Cu₂NbTa₂W [No. 65] by r2SCAN+SOC → near-Fermi-level density of states (DOS, window half-width ≈ 0.2 eV) 0.581 states/eV per atom
AgAlSc [No. 187] by optB88-vdW → near-Fermi-level density of states (DOS, window half-width ≈ 0.2 eV) 0.807 states/eV per atom, avg. Fermi velocity vF 3.900 10⁵ m/s
ZrInSn2 [P4/mmm] by PBEsol → near-Fermi-level density of states (DOS, window half-width ≈ 0.2 eV) 0.712 states/eV per atom, avg. Fermi velocity vF 5.412 10⁵ m/s, isotropic shear modulus μ (Hill approximation) 22.32 GPa, E_VRH 61.35 GPa, c11 92.36 GPa, c12 75.68 GPa
As₂CaCu₄ [No. 166] by r2SCAN+SOC → near-Fermi-level density of states (DOS, window half-width ≈ 0.2 eV) 0.189 states/eV per atom
CSnTi₃ [No. 221] by LDA → near-Fermi-level density of states (DOS, window half-width ≈ 0.2 eV) 1.074 states/eV per atom, isotropic shear modulus μ (Hill approximation) 42.02 GPa, E_VRH 116.5 GPa, c11 226.5 GPa, c12 144.0 GPa, c44 42.53 GPa
Ag₂Al₃Cu [No. 156] by r2SCAN+D3(BJ)-ATM+SOC → near-Fermi-level density of states (DOS, window half-width ≈ 0.2 eV) 0.254 states/eV per atom
AlIr₂Si [No. 225] by rev-vdW-DF2 → near-Fermi-level density of states (DOS, window half-width ≈ 0.2 eV) 1.084 states/eV per atom, avg. Fermi velocity vF 2.632 10⁵ m/s
CuInSb₂ [No. 10], in the InAuSb₂ lattice by HSE06 → near-Fermi-level density of states (DOS, window half-width ≈ 0.2 eV) 0.386 states/eV per atom
ordered Ta₀.₅Nb₀.₅N [No. 25] by r2SCAN+SOC → near-Fermi-level density of states (DOS, window half-width ≈ 0.2 eV) 0.036 states/eV per atom
LaSc₃ [No. 187] by LDA → near-Fermi-level density of states (DOS, window half-width ≈ 0.2 eV) 1.838 states/eV per atom, avg. Fermi velocity vF 1.875 10⁵ m/s
BiCu₄Pd [No. 216] by r2SCAN-L → near-Fermi-level density of states (DOS, window half-width ≈ 0.2 eV) 0.408 states/eV per atom
S₄Sn₃Te₂ [No. 156] by LDA → near-Fermi-level density of states (DOS, window half-width ≈ 0.2 eV) 0.341 states/eV per atom
Al₃CuMg₃Si₂ [No. 189] by TM → near-Fermi-level density of states (DOS, window half-width ≈ 0.2 eV) 0.305 states/eV per atom
AuCuZr₂ [No. 65] by HSE06 → near-Fermi-level density of states (DOS, window half-width ≈ 0.2 eV) 0.792 states/eV per atom, avg. Fermi velocity vF 5.783 10⁵ m/s
Ni₂RuV [No. 123] by HISS → near-Fermi-level density of states (DOS, window half-width ≈ 0.2 eV) 0.613 states/eV per atom, avg. Fermi velocity vF 3.688 10⁵ m/s, isotropic shear modulus μ (Hill approximation) 123.6 GPa, E_VRH 322.9 GPa, c11 386.6 GPa, c12 266.7 GPa
HfPt₃ [No. 221], in the VPt₃ lattice by HSE06 → near-Fermi-level density of states (DOS, window half-width ≈ 0.2 eV) 0.041 states/eV per atom
Ge₃MoSiW [No. 38] by HSE12+SOC → near-Fermi-level density of states (DOS, window half-width ≈ 0.2 eV) 0.052 states/eV per atom
SrAlLaIn [P4mm] by PBEsol → near-Fermi-level density of states (DOS, window half-width ≈ 0.2 eV) 0.700 states/eV per atom, isotropic shear modulus μ (Hill approximation) 22.33 GPa, E_VRH 56.66 GPa, c11 54.83 GPa, c12 29.50 GPa, c13 36.50 GPa
AuBaGe₂Zn [No. 107] by r2SCAN+SOC → near-Fermi-level density of states (DOS, window half-width ≈ 0.2 eV) 0.315 states/eV per atom
SnGe4C [I-4m2], +1.5% biaxial strain in the (001) plane by r2SCAN (remark: doubtful: the average over energy may be far from the value at the Fermi level itself, and can even change the other way) → near-Fermi-level density of states (DOS, window half-width ≈ 0.2 eV) 0.166 states/eV per atom
As₂Cr [No. 12] by HSE06 → near-Fermi-level density of states (DOS, window half-width ≈ 0.2 eV) 0.124 states/eV per atom
NbRh₂Zn [No. 123], in the MoRh₂Zn lattice by HISS → near-Fermi-level density of states (DOS, window half-width ≈ 0.2 eV) 0.549 states/eV per atom, avg. Fermi velocity vF 6.998 10⁵ m/s
WTiC2 [Amm2] by PBEsol → near-Fermi-level density of states (DOS, window half-width ≈ 0.2 eV) 0.574 states/eV per atom, isotropic shear modulus μ (Hill approximation) 153.8 GPa, E_VRH 394.3 GPa, ν (Hill average) 0.281, aggregate compressional wave velocity VP 7.022 km s⁻¹, S-wave velocity of the polycrystalline material 3.873 km s⁻¹
B₄Nb₃ [No. 71], [010], [001] shear strain component = +4.5% by optPBE-vdW → near-Fermi-level density of states (DOS, window half-width ≈ 0.2 eV) 0.316 states/eV per atom, energy difference ΔE with respect to the unstrained lattice 14.79 meV/atom, shear stress component 9.899 GPa